{"formula": "InRh8La3", "sg": "#160", "xc": "DFT (r2SCAN)", "principal component of the electric field gradient at the indium site [×10²¹ V/m²]": -0.50, "In-site field-gradient asymmetry parameter": 0.00, "In quadrupolar coupling magnitude [MHz]": 9.27, "frequency of the uppermost In NQR line [MHz]": 1.54}
{"formula": "KS2AtO8", "sg": "#12", "xc": "DFT (r2SCAN)", "principal component of the electric field gradient at the potassium site [×10²¹ V/m²]": -2.21, "K-site field-gradient asymmetry parameter": 0.00, "K quadrupolar coupling magnitude [MHz]": 3.22, "frequency of the uppermost K NQR line [MHz]": 1.61, "principal component of the electric field gradient at the sulfur site [×10²¹ V/m²]": -5.41, "S-site field-gradient asymmetry parameter": 0.42}
{"formula": "Na3HPo", "sg": "#221", "xc": "DFT (r2SCAN)", "principal component of the electric field gradient at the sodium site [×10²¹ V/m²]": -0.55, "Na-site field-gradient asymmetry parameter": 0.00, "Na quadrupolar coupling magnitude [MHz]": 1.39, "frequency of the uppermost Na NQR line [MHz]": 0.693, "principal component of the electric field gradient at the hydrogen site [×10²¹ V/m²]": 0.00, "principal component of the electric field gradient at the polonium site [×10²¹ V/m²]": 0.00}
{"formula": "Ca3Au4Zn2Sn2", "sg": "P-3m1", "xc": "DFT (r2SCAN)", "principal component of the electric field gradient at the zinc site [×10²¹ V/m²]": 7.86, "Zn-site field-gradient asymmetry parameter": 0.00, "Zn quadrupolar coupling magnitude [MHz]": 23.2, "frequency of the uppermost Zn NQR line [MHz]": 6.96, "principal component of the electric field gradient at the tin site [×10²¹ V/m²]": 13.8, "Sn-site field-gradient asymmetry parameter": 0.00}
{"formula": "Al2AgSrSi", "sg": "#44", "xc": "DFT (r2SCAN)", "principal component of the electric field gradient at the silicon site [×10²¹ V/m²]": -0.36, "Si-site field-gradient asymmetry parameter": 0.94}
{"formula": "Al11CoY", "sg": "#12", "xc": "DFT (r2SCAN)", "principal component of the electric field gradient at the yttrium site [×10²¹ V/m²]": -1.63, "Y-site field-gradient asymmetry parameter": 0.03}
{"formula": "Ca4ZrTi3Ge4O20", "sg": "P-1", "xc": "DFT (r2SCAN)", "principal component of the electric field gradient at the zirconium site [×10²¹ V/m²]": -8.65, "Zr-site field-gradient asymmetry parameter": 0.64, "Zr quadrupolar coupling magnitude [MHz]": 36.8, "frequency of the uppermost Zr NQR line [MHz]": 10.3}
{"formula": "SAt2O6", "sg": "C2/c", "xc": "r2SCAN+rVV10", "principal component of the electric field gradient at the sulfur site [×10²¹ V/m²]": 0.76, "S-site field-gradient asymmetry parameter": 0.46, "S quadrupolar coupling magnitude [MHz]": 1.28, "frequency of the uppermost S NQR line [MHz]": 0.662, "principal component of the electric field gradient at the astatine site [×10²¹ V/m²]": -423, "At-site field-gradient asymmetry parameter": 0.13}
{"formula": "La4P3S", "sg": "#65", "xc": "r2SCAN+rVV10", "principal component of the electric field gradient at the sulfur site [×10²¹ V/m²]": 0.54, "S-site field-gradient asymmetry parameter": 0.66, "S quadrupolar coupling magnitude [MHz]": 0.909, "frequency of the uppermost S NQR line [MHz]": 0.487}
{"formula": "C14H12ClN5", "sg": "P-1", "xc": "r2SCAN+rVV10", "principal component of the electric field gradient at the chlorine site [×10²¹ V/m²]": 34.4, "Cl-site field-gradient asymmetry parameter": 0.05, "Cl quadrupolar coupling magnitude [MHz]": 67.9, "frequency of the uppermost Cl NQR line [MHz]": 34.0}
{"formula": "SrGa6", "sg": "P4/mmm", "xc": "DFT (r2SCAN)", "principal component of the electric field gradient at the strontium site [×10²¹ V/m²]": -0.90, "Sr-site field-gradient asymmetry parameter": 0.00, "Sr quadrupolar coupling magnitude [MHz]": 6.62, "frequency of the uppermost Sr NQR line [MHz]": 1.10}
{"formula": "Cd2RaRb2O4", "sg": "#12", "xc": "DFT (r2SCAN)", "principal component of the electric field gradient at the rubidium site [×10²¹ V/m²]": 7.97, "Rb-site field-gradient asymmetry parameter": 0.34, "Rb quadrupolar coupling magnitude [MHz]": 25.7, "frequency of the uppermost Rb NQR line [MHz]": 13.1, "principal component of the electric field gradient at the radium site [×10²¹ V/m²]": -33.5, "Ra-site field-gradient asymmetry parameter": 0.96}
{"formula": "Al2Ag3Ba", "sg": "#63", "xc": "DFT (r2SCAN)", "principal component of the electric field gradient at the barium site [×10²¹ V/m²]": -8.15, "Ba-site field-gradient asymmetry parameter": 0.27, "Ba quadrupolar coupling magnitude [MHz]": 46.5, "frequency of the uppermost Ba NQR line [MHz]": 23.5, "principal component of the electric field gradient at the aluminum site [×10²¹ V/m²]": -0.75, "Al-site field-gradient asymmetry parameter": 0.16}
{"formula": "Zr10Si3Sb3", "sg": "#189", "xc": "DFT (r2SCAN)", "principal component of the electric field gradient at the silicon site [×10²¹ V/m²]": 2.63, "Si-site field-gradient asymmetry parameter": 0.87, "principal component of the electric field gradient at the antimony site [×10²¹ V/m²]": 10.5, "Sb-site field-gradient asymmetry parameter": 0.97, "Sb quadrupolar coupling magnitude [MHz]": 138, "frequency of the uppermost Sb NQR line [MHz]": 36.6}
{"formula": "Zr2Y2O5Se2", "sg": "#139", "xc": "DFT (r2SCAN)", "principal component of the electric field gradient at the yttrium site [×10²¹ V/m²]": 2.91, "Y-site field-gradient asymmetry parameter": 0.00, "principal component of the electric field gradient at the zirconium site [×10²¹ V/m²]": 5.06, "Zr-site field-gradient asymmetry parameter": 0.00, "Zr quadrupolar coupling magnitude [MHz]": 21.5, "frequency of the uppermost Zr NQR line [MHz]": 6.46}
{"formula": "RePCl9", "sg": "#2", "xc": "r2SCAN+rVV10", "principal component of the electric field gradient at the rhenium site [×10²¹ V/m²]": -16.4, "Re-site field-gradient asymmetry parameter": 0.13, "Re quadrupolar coupling magnitude [MHz]": 768, "frequency of the uppermost Re NQR line [MHz]": 230, "principal component of the electric field gradient at the phosphorus site [×10²¹ V/m²]": -0.48, "P-site field-gradient asymmetry parameter": 0.52}
{"formula": "WAs2O8", "sg": "#12", "xc": "r2SCAN+rVV10", "principal component of the electric field gradient at the tungsten site [×10²¹ V/m²]": 4.39, "W-site field-gradient asymmetry parameter": 0.03}
{"formula": "Co2FeCr", "sg": "#123", "xc": "DFT (r2SCAN)", "principal component of the electric field gradient at the chromium site [×10²¹ V/m²]": -0.47, "Cr-site field-gradient asymmetry parameter": 0.00, "Cr quadrupolar coupling magnitude [MHz]": 1.69, "frequency of the uppermost Cr NQR line [MHz]": 0.847, "principal component of the electric field gradient at the iron site [×10²¹ V/m²]": -1.81, "Fe-site field-gradient asymmetry parameter": 0.00}
{"formula": "SnIn3Rb3O8", "sg": "#166", "xc": "DFT (r2SCAN)", "principal component of the electric field gradient at the rubidium site [×10²¹ V/m²]": -13.4, "Rb-site field-gradient asymmetry parameter": 0.41, "Rb quadrupolar coupling magnitude [MHz]": 43.2, "frequency of the uppermost Rb NQR line [MHz]": 22.2, "principal component of the electric field gradient at the indium site [×10²¹ V/m²]": 8.65, "In-site field-gradient asymmetry parameter": 0.14}
{"formula": "ScAg2LiF6", "sg": "#14", "xc": "DFT (r2SCAN)", "principal component of the electric field gradient at the lithium site [×10²¹ V/m²]": 0.009, "Li-site field-gradient asymmetry parameter": 0.77, "Li quadrupolar coupling magnitude [MHz]": 0.0090, "frequency of the uppermost Li NQR line [MHz]": 0.005, "principal component of the electric field gradient at the silver site [×10²¹ V/m²]": -2.93, "Ag-site field-gradient asymmetry parameter": 0.60}
{"formula": "NiHfScSi2", "sg": "#12", "xc": "DFT (r2SCAN)", "principal component of the electric field gradient at the scandium site [×10²¹ V/m²]": -0.79, "Sc-site field-gradient asymmetry parameter": 0.27, "Sc quadrupolar coupling magnitude [MHz]": 4.22, "frequency of the uppermost Sc NQR line [MHz]": 0.897, "principal component of the electric field gradient at the hafnium site [×10²¹ V/m²]": 12.0, "Hf-site field-gradient asymmetry parameter": 0.53}
{"formula": "Bi2Ca2Ba2Se", "sg": "#139", "xc": "r2SCAN+rVV10", "principal component of the electric field gradient at the selenium site [×10²¹ V/m²]": 4.15, "Se-site field-gradient asymmetry parameter": 0.00}
{"formula": "Ru2FeV3", "sg": "#123", "xc": "DFT (r2SCAN)", "principal component of the electric field gradient at the iron site [×10²¹ V/m²]": 1.00, "Fe-site field-gradient asymmetry parameter": 0.00, "principal component of the electric field gradient at the ruthenium site [×10²¹ V/m²]": 1.14, "Ru-site field-gradient asymmetry parameter": 0.00, "Ru quadrupolar coupling magnitude [MHz]": 12.7, "frequency of the uppermost Ru NQR line [MHz]": 3.82}
{"formula": "Al5Mg12Ba2", "sg": "#166", "xc": "DFT (r2SCAN)", "principal component of the electric field gradient at the barium site [×10²¹ V/m²]": -0.27, "Ba-site field-gradient asymmetry parameter": 0.00, "Ba quadrupolar coupling magnitude [MHz]": 1.52, "frequency of the uppermost Ba NQR line [MHz]": 0.760}
{"formula": "Ga2CuSeS3", "sg": "#1", "xc": "DFT (r2SCAN)", "principal component of the electric field gradient at the copper site [×10²¹ V/m²]": 6.02, "Cu-site field-gradient asymmetry parameter": 0.98, "Cu quadrupolar coupling magnitude [MHz]": 32.0, "frequency of the uppermost Cu NQR line [MHz]": 18.4, "principal component of the electric field gradient at the selenium site [×10²¹ V/m²]": -11.0, "Se-site field-gradient asymmetry parameter": 0.80}
{"formula": "SiSeS", "sg": "Cmmm", "xc": "r2SCAN+rVV10", "principal component of the electric field gradient at the silicon site [×10²¹ V/m²]": 0.55, "Si-site field-gradient asymmetry parameter": 0.50, "principal component of the electric field gradient at the selenium site [×10²¹ V/m²]": -34.2, "Se-site field-gradient asymmetry parameter": 0.53, "principal component of the electric field gradient at the sulfur site [×10²¹ V/m²]": -13.7, "S-site field-gradient asymmetry parameter": 0.64}
{"formula": "IrInScO6", "sg": "#163", "xc": "DFT (r2SCAN)", "principal component of the electric field gradient at the scandium site [×10²¹ V/m²]": 1.82, "Sc-site field-gradient asymmetry parameter": 0.03, "Sc quadrupolar coupling magnitude [MHz]": 9.68, "frequency of the uppermost Sc NQR line [MHz]": 2.07, "principal component of the electric field gradient at the indium site [×10²¹ V/m²]": 0.61, "In-site field-gradient asymmetry parameter": 0.47}
{"formula": "Rh5IrS8", "sg": "F-43m", "xc": "DFT (r2SCAN)", "principal component of the electric field gradient at the iridium site [×10²¹ V/m²]": 0.00}
{"formula": "Ni3AsSe", "sg": "Pmc21", "xc": "DFT (r2SCAN)", "principal component of the electric field gradient at the arsenic site [×10²¹ V/m²]": 11.2, "As-site field-gradient asymmetry parameter": 0.29, "As quadrupolar coupling magnitude [MHz]": 83.9, "frequency of the uppermost As NQR line [MHz]": 42.6, "principal component of the electric field gradient at the selenium site [×10²¹ V/m²]": -4.79, "Se-site field-gradient asymmetry parameter": 0.51}
{"formula": "YSr3S4", "sg": "#65", "xc": "r2SCAN+rVV10", "principal component of the electric field gradient at the yttrium site [×10²¹ V/m²]": 0.82, "Y-site field-gradient asymmetry parameter": 0.93}
{"formula": "Pd2Co", "sg": "#12", "xc": "DFT (r2SCAN)", "principal component of the electric field gradient at the cobalt site [×10²¹ V/m²]": 1.07, "Co-site field-gradient asymmetry parameter": 0.08, "Co quadrupolar coupling magnitude [MHz]": 10.9, "frequency of the uppermost Co NQR line [MHz]": 2.32}
{"formula": "UTlRb2Cl8", "sg": "#10", "xc": "r2SCAN+U", "principal component of the electric field gradient at the rubidium site [×10²¹ V/m²]": 5.19, "Rb-site field-gradient asymmetry parameter": 0.21, "Rb quadrupolar coupling magnitude [MHz]": 16.7, "frequency of the uppermost Rb NQR line [MHz]": 8.43, "principal component of the electric field gradient at the thallium site [×10²¹ V/m²]": -30.9, "Tl-site field-gradient asymmetry parameter": 0.11}